We ran PET-OMat, harmonic, on a structure that the potential relaxed and DFT didn't on the nickel gallium fluoride NiGaF5 (space group C2221, No. 20) and found that its lowest Γ-point optical phonon frequency from a machine-learned potential (negative if imaginary) is 103 cm-1, its highest zone-centre mode wavenumber from an ML force field neglecting LO/TO splitting is 570 cm-1, its lowest phonon frequency at cell-doubling wavevectors from a machine-learning potential (negative if imaginary) is 50 cm-1, its wavenumber of the largest imaginary mode from a machine-learned force field (written as negative, 0 if absent) is 0 cm-1, its MLIP maximum phonon frequency is 588 cm-1 and its average vibrational frequency calculated with a machine-learned force field is 285 cm-1.
When the scandium silicide Sc2Si (space group P-62m, No. 189) is calculated with PET-OMat, harmonic, on a structure that the potential relaxed and DFT didn't, the lowest Γ-point optical phonon frequency from a machine-learned potential (negative if imaginary) is 118 cm-1, the highest zone-centre mode wavenumber from an ML force field neglecting LO/TO splitting is 337 cm-1, the lowest phonon frequency at cell-doubling wavevectors from a machine-learning potential (negative if imaginary) is 83 cm-1, the wavenumber of the largest imaginary mode from a machine-learned force field (written as negative, 0 if absent) is 0 cm-1, the MLIP maximum phonon frequency is 337 cm-1 and the average vibrational frequency calculated with a machine-learned force field is 196 cm-1.
When the Ba-La-Ir compound BaLa5Ir3 (space group Pnma, No. 62) is calculated with PET-OMat, harmonic, on a structure that the potential relaxed and DFT didn't, the lowest Γ-point optical phonon frequency from a machine-learned potential (negative if imaginary) is 17 cm-1, the highest zone-centre mode wavenumber from an ML force field neglecting LO/TO splitting is 142 cm-1, the lowest phonon frequency at cell-doubling wavevectors from a machine-learning potential (negative if imaginary) is 11 cm-1, the wavenumber of the largest imaginary mode from a machine-learned force field (written as negative, 0 if absent) is 0 cm-1, the MLIP maximum phonon frequency is 142 cm-1 and the average vibrational frequency calculated with a machine-learned force field is 83 cm-1.
When TaNbGe2As6 (space group C2/m, No. 12) is calculated with PET-MAD, harmonic, on a structure that the potential relaxed and DFT didn't, the lowest Γ-point optical phonon frequency from a machine-learned potential (negative if imaginary) is 10 cm-1, the highest zone-centre mode wavenumber from an ML force field neglecting LO/TO splitting is 308 cm-1, the lowest phonon frequency at cell-doubling wavevectors from a machine-learning potential (negative if imaginary) is -3 cm-1 and the MLIP maximum phonon frequency is 309 cm-1.
When AgSbS2 (space group R-3m) is calculated with a learned potential, harmonic, on a structure that the potential relaxed and DFT didn't, the lowest Γ-point optical phonon frequency from a machine-learned potential (negative if imaginary) is 11 cm-1, the highest zone-centre mode wavenumber from an ML force field neglecting LO/TO splitting is 259 cm-1, the lowest phonon frequency at cell-doubling wavevectors from a machine-learning potential (negative if imaginary) is -101 cm-1, the wavenumber of the largest imaginary mode from a machine-learned force field (written as negative, 0 if absent) is -101 cm-1 and the MLIP maximum phonon frequency is 276 cm-1.
We ran PET-MAD, harmonic, on a structure that the potential relaxed and DFT didn't on Al2SnAs2 (space group Amm2) and found that its lowest Γ-point optical phonon frequency from a machine-learned potential (negative if imaginary) is 20 cm-1, its highest zone-centre mode wavenumber from an ML force field neglecting LO/TO splitting is 394 cm-1, its lowest phonon frequency at cell-doubling wavevectors from a machine-learning potential (negative if imaginary) is -3 cm-1 and its MLIP maximum phonon frequency is 394 cm-1.
When HfNiAs2 (space group P63/mmc) is calculated with PET-MAD, harmonic, on a structure that the potential relaxed and DFT didn't, the lowest Γ-point optical phonon frequency from a machine-learned potential (negative if imaginary) is 32 cm-1, the highest zone-centre mode wavenumber from an ML force field neglecting LO/TO splitting is 250 cm-1, the lowest phonon frequency at cell-doubling wavevectors from a machine-learning potential (negative if imaginary) is 20 cm-1, the wavenumber of the largest imaginary mode from a machine-learned force field (written as negative, 0 if absent) is 0 cm-1, the MLIP maximum phonon frequency is 256 cm-1 and the average vibrational frequency calculated with a machine-learned force field is 164 cm-1.
When Nb3C3Sb (space group P4/mmm, No. 123) is calculated with PET-MAD, harmonic, on a structure that the potential relaxed and DFT didn't, the lowest Γ-point optical phonon frequency from a machine-learned potential (negative if imaginary) is 7 cm-1, the highest zone-centre mode wavenumber from an ML force field neglecting LO/TO splitting is 587 cm-1, the lowest phonon frequency at cell-doubling wavevectors from a machine-learning potential (negative if imaginary) is -132 cm-1, the wavenumber of the largest imaginary mode from a machine-learned force field (written as negative, 0 if absent) is -132 cm-1 and the MLIP maximum phonon frequency is 680 cm-1.
When the yttrium zinc oxide Y2Zn2O5 (space group Pnma, No. 62) is calculated with PET-MAD, harmonic, on a structure that the potential relaxed and DFT didn't, the lowest Γ-point optical phonon frequency from a machine-learned potential (negative if imaginary) is 65 cm-1, the highest zone-centre mode wavenumber from an ML force field neglecting LO/TO splitting is 734 cm-1, the lowest phonon frequency at cell-doubling wavevectors from a machine-learning potential (negative if imaginary) is 41 cm-1, the wavenumber of the largest imaginary mode from a machine-learned force field (written as negative, 0 if absent) is 0 cm-1, the MLIP maximum phonon frequency is 747 cm-1 and the average vibrational frequency calculated with a machine-learned force field is 313 cm-1.
When AuScO (space group P4/nmm) is calculated with PET-MAD, harmonic, on a structure that the potential relaxed and DFT didn't, the lowest Γ-point optical phonon frequency from a machine-learned potential (negative if imaginary) is 81 cm-1, the highest zone-centre mode wavenumber from an ML force field neglecting LO/TO splitting is 521 cm-1, the lowest phonon frequency at cell-doubling wavevectors from a machine-learning potential (negative if imaginary) is 38 cm-1, the wavenumber of the largest imaginary mode from a machine-learned force field (written as negative, 0 if absent) is 0 cm-1, the MLIP maximum phonon frequency is 587 cm-1 and the average vibrational frequency calculated with a machine-learned force field is 253 cm-1.
We ran PET-OMat, harmonic, on a structure that the potential relaxed and DFT didn't on the strontium gadolinium oxide Sr2Gd2O5 (space group Pbam, No. 55) and found that its lowest Γ-point optical phonon frequency from a machine-learned potential (negative if imaginary) is 40 cm-1, its highest zone-centre mode wavenumber from an ML force field neglecting LO/TO splitting is 540 cm-1, its lowest phonon frequency at cell-doubling wavevectors from a machine-learning potential (negative if imaginary) is 24 cm-1, its wavenumber of the largest imaginary mode from a machine-learned force field (written as negative, 0 if absent) is 0 cm-1, its MLIP maximum phonon frequency is 540 cm-1 and its average vibrational frequency calculated with a machine-learned force field is 242 cm-1.
When the gallium germanide Ga7Ge2 (space group P-1, No. 2) is calculated with PET-MAD, harmonic, on a structure that the potential relaxed and DFT didn't, the lowest Γ-point optical phonon frequency from a machine-learned potential (negative if imaginary) is 23 cm-1, the highest zone-centre mode wavenumber from an ML force field neglecting LO/TO splitting is 308 cm-1, the lowest phonon frequency at cell-doubling wavevectors from a machine-learning potential (negative if imaginary) is 12 cm-1, the wavenumber of the largest imaginary mode from a machine-learned force field (written as negative, 0 if absent) is 0 cm-1, the MLIP maximum phonon frequency is 308 cm-1 and the average vibrational frequency calculated with a machine-learned force field is 143 cm-1.
We ran PET-OMat, harmonic, on a structure that the potential relaxed and DFT didn't on Cr2Mo2Te5 (space group P-1) and found that its lowest Γ-point optical phonon frequency from a machine-learned potential (negative if imaginary) is 18 cm-1, its highest zone-centre mode wavenumber from an ML force field neglecting LO/TO splitting is 252 cm-1, its lowest phonon frequency at cell-doubling wavevectors from a machine-learning potential (negative if imaginary) is 9 cm-1, its wavenumber of the largest imaginary mode from a machine-learned force field (written as negative, 0 if absent) is 0 cm-1, its MLIP maximum phonon frequency is 252 cm-1 and its average vibrational frequency calculated with a machine-learned force field is 135 cm-1.
When AuSiNS (space group Pccn, No. 56) is calculated with PET-MAD, harmonic, on a structure that the potential relaxed and DFT didn't, the lowest Γ-point optical phonon frequency from a machine-learned potential (negative if imaginary) is 11 cm-1, the highest zone-centre mode wavenumber from an ML force field neglecting LO/TO splitting is 1064 cm-1, the lowest phonon frequency at cell-doubling wavevectors from a machine-learning potential (negative if imaginary) is 8 cm-1, the wavenumber of the largest imaginary mode from a machine-learned force field (written as negative, 0 if absent) is 0 cm-1, the MLIP maximum phonon frequency is 1086 cm-1 and the average vibrational frequency calculated with a machine-learned force field is 374 cm-1.
When Ba3ZrO5 (space group C2) is calculated with PET-MAD, harmonic, on a structure that the potential relaxed and DFT didn't, the lowest Γ-point optical phonon frequency from a machine-learned potential (negative if imaginary) is 57 cm-1, the highest zone-centre mode wavenumber from an ML force field neglecting LO/TO splitting is 653 cm-1, the lowest phonon frequency at cell-doubling wavevectors from a machine-learning potential (negative if imaginary) is 32 cm-1, the wavenumber of the largest imaginary mode from a machine-learned force field (written as negative, 0 if absent) is 0 cm-1, the MLIP maximum phonon frequency is 749 cm-1 and the average vibrational frequency calculated with a machine-learned force field is 236 cm-1.
We ran PET-MAD, harmonic, on a structure that the potential relaxed and DFT didn't on the lanthanum niobium selenide LaNbSe4 (space group P2/c, No. 13) and found that its lowest Γ-point optical phonon frequency from a machine-learned potential (negative if imaginary) is 50 cm-1, its highest zone-centre mode wavenumber from an ML force field neglecting LO/TO splitting is 286 cm-1, its lowest phonon frequency at cell-doubling wavevectors from a machine-learning potential (negative if imaginary) is 27 cm-1, its wavenumber of the largest imaginary mode from a machine-learned force field (written as negative, 0 if absent) is 0 cm-1, its MLIP maximum phonon frequency is 309 cm-1 and its average vibrational frequency calculated with a machine-learned force field is 142 cm-1.
When the lanthanum gallium phosphide LaGa2P3 (space group Amm2, No. 38) is calculated with PET-MAD, harmonic, on a structure that the potential relaxed and DFT didn't, the lowest Γ-point optical phonon frequency from a machine-learned potential (negative if imaginary) is 13 cm-1, the highest zone-centre mode wavenumber from an ML force field neglecting LO/TO splitting is 421 cm-1, the lowest phonon frequency at cell-doubling wavevectors from a machine-learning potential (negative if imaginary) is 7 cm-1, the wavenumber of the largest imaginary mode from a machine-learned force field (written as negative, 0 if absent) is 0 cm-1, the MLIP maximum phonon frequency is 421 cm-1 and the average vibrational frequency calculated with a machine-learned force field is 213 cm-1.
We ran PET-MAD, harmonic, on a structure that the potential relaxed and DFT didn't on Ga2Ge7 (space group R-3m) and found that its lowest Γ-point optical phonon frequency from a machine-learned potential (negative if imaginary) is 27 cm-1, its highest zone-centre mode wavenumber from an ML force field neglecting LO/TO splitting is 288 cm-1, its lowest phonon frequency at cell-doubling wavevectors from a machine-learning potential (negative if imaginary) is 14 cm-1, its wavenumber of the largest imaginary mode from a machine-learned force field (written as negative, 0 if absent) is 0 cm-1, its MLIP maximum phonon frequency is 288 cm-1 and its average vibrational frequency calculated with a machine-learned force field is 175 cm-1.
When the strontium lanthanum antimonide Sr3La2Sb4 (space group P41212, No. 92) is calculated with PET-MAD, harmonic, on a structure that the potential relaxed and DFT didn't, the lowest Γ-point optical phonon frequency from a machine-learned potential (negative if imaginary) is 19 cm-1, the highest zone-centre mode wavenumber from an ML force field neglecting LO/TO splitting is 151 cm-1, the lowest phonon frequency at cell-doubling wavevectors from a machine-learning potential (negative if imaginary) is 18 cm-1, the wavenumber of the largest imaginary mode from a machine-learned force field (written as negative, 0 if absent) is 0 cm-1, the MLIP maximum phonon frequency is 155 cm-1 and the average vibrational frequency calculated with a machine-learned force field is 92 cm-1.
When the copper silicide CuSi3 (space group Pmma, No. 51) is calculated with PET-MAD, harmonic, on a structure that the potential relaxed and DFT didn't, the lowest Γ-point optical phonon frequency from a machine-learned potential (negative if imaginary) is 15 cm-1, the highest zone-centre mode wavenumber from an ML force field neglecting LO/TO splitting is 513 cm-1, the lowest phonon frequency at cell-doubling wavevectors from a machine-learning potential (negative if imaginary) is -51 cm-1, the wavenumber of the largest imaginary mode from a machine-learned force field (written as negative, 0 if absent) is -51 cm-1 and the MLIP maximum phonon frequency is 513 cm-1.
When the gallium titanium nitride GaTiN (space group P4/nmm, No. 129) is calculated with PET-MAD, harmonic, on a structure that the potential relaxed and DFT didn't, the lowest Γ-point optical phonon frequency from a machine-learned potential (negative if imaginary) is 8 cm-1, the highest zone-centre mode wavenumber from an ML force field neglecting LO/TO splitting is 554 cm-1, the lowest phonon frequency at cell-doubling wavevectors from a machine-learning potential (negative if imaginary) is -86 cm-1, the wavenumber of the largest imaginary mode from a machine-learned force field (written as negative, 0 if absent) is -86 cm-1 and the MLIP maximum phonon frequency is 592 cm-1.
We ran PET-OMat, harmonic, on a structure that the potential relaxed and DFT didn't on Ba3FeTiN4 (space group C2/m) and found that its lowest Γ-point optical phonon frequency from a machine-learned potential (negative if imaginary) is 48 cm-1, its highest zone-centre mode wavenumber from an ML force field neglecting LO/TO splitting is 886 cm-1, its lowest phonon frequency at cell-doubling wavevectors from a machine-learning potential (negative if imaginary) is 21 cm-1, its wavenumber of the largest imaginary mode from a machine-learned force field (written as negative, 0 if absent) is 0 cm-1, its MLIP maximum phonon frequency is 888 cm-1 and its average vibrational frequency calculated with a machine-learned force field is 268 cm-1.
When Mg2Ga2PN5 (space group Pna21) is calculated with PET-MAD, harmonic, on a structure that the potential relaxed and DFT didn't, the lowest Γ-point optical phonon frequency from a machine-learned potential (negative if imaginary) is 81 cm-1, the highest zone-centre mode wavenumber from an ML force field neglecting LO/TO splitting is 965 cm-1, the lowest phonon frequency at cell-doubling wavevectors from a machine-learning potential (negative if imaginary) is 46 cm-1, the wavenumber of the largest imaginary mode from a machine-learned force field (written as negative, 0 if absent) is 0 cm-1, the MLIP maximum phonon frequency is 971 cm-1 and the average vibrational frequency calculated with a machine-learned force field is 471 cm-1.
When SrFeAsO (space group Imm2, No. 44) is calculated with PET-OMat, harmonic, on a structure that the potential relaxed and DFT didn't, the lowest Γ-point optical phonon frequency from a machine-learned potential (negative if imaginary) is 30 cm-1, the highest zone-centre mode wavenumber from an ML force field neglecting LO/TO splitting is 608 cm-1, the lowest phonon frequency at cell-doubling wavevectors from a machine-learning potential (negative if imaginary) is 15 cm-1, the wavenumber of the largest imaginary mode from a machine-learned force field (written as negative, 0 if absent) is 0 cm-1, the MLIP maximum phonon frequency is 622 cm-1 and the average vibrational frequency calculated with a machine-learned force field is 211 cm-1.